Formula, Case, Functional, Remark, "Computed Eg(doped) − Eg(undoped), taken between host-like band edges [eV]"
boron-doped SiGe (F-43m) with a dopant concentration of 8.7×10²⁰ atoms/cm³ (3.7% of the germanium replaced), "long-range-ordered alloy, regularly spaced neutral dopants, constrained to the pristine r2SCAN cell, no SO coupling", TASK on r²SCAN geometries, the same calculation in HSE06 missed its lab check, -0.037
2H-MoS2 (P63/mmc) with Nb on 4.17% of the Mo sites (7.7×10²⁰ cm⁻³), "bulk layered crystal, periodic array of neutral dopants, at the undoped r2SCAN+rVV10 lattice, no spin-orbit coupling", r²SCAN on r²SCAN+rVV10 geometries, the same calculation in HSE06 missed its lab check, -0.042
thallium-doped InAs (F-43m) with a dopant concentration of 5.6×10²⁰ atoms/cm³ (3.12% of the indium replaced), "ordered doping with neutral centers, lattice parameters constrained to undoped r2SCAN+rVV10 values, excluding spin-orbit coupling", HSE06 on r²SCAN geometries, this method missed its lab check, -0.052
P42/mnm SnO2 with [Ti_Sn] = 1.7×10²¹ cm⁻³ (6.25% of Sn sites), "periodically repeated neutral dopants, lattice constants fixed at the undoped r2SCAN values, no SOC", TASK on r²SCAN geometries, the same calculation in HSE06 missed its lab check, 0.166
heavily doped Ge (Fd-3m) with Te substituting for 0.781% of the host atoms (3.4×10²⁰ cm⁻³), "periodically repeated neutral dopants, lattice constants fixed at the undoped r2SCAN values, no SOC, L-point conduction band edge", TASK on r²SCAN geometries, the same calculation in HSE06 missed its lab check; the band edge that is followed isn't the host's outermost in this method; its carriers are neither clearly free nor bound, -0.031
GaN (P63mc) with Zn on 1.39% of the Ga sites (6.1×10²⁰ cm⁻³), "periodic array of neutral dopants, at the undoped r2SCAN lattice, no spin-orbit coupling", TASK on r²SCAN geometries, the same calculation in HSE06 missed its lab check, -0.069
Si (Fd-3m) with Ga on 1.85% of the Si sites (9.2×10²⁰ cm⁻³), "periodic array of neutral dopants, at the undoped r2SCAN lattice, no spin-orbit coupling", LAK on r²SCAN geometries, the same calculation in HSE06 missed its lab check, -0.114
"ZnO (hexagonal, P63mc) with 6.25% Sb occupancy on the Zn site (2.6×10²¹ cm⁻³)", "periodic array of neutral dopants, at the undoped r2SCAN lattice, site symmetry 1, no spin-orbit coupling", LAK on r²SCAN geometries, "the same calculation in HSE06 missed its lab check; another form is close in energy, and other methods may prefer it", 0.679